DFT results

DFT-r2SCAN gives SnSi5C6 [#115] an incompressibility of 209 GPa.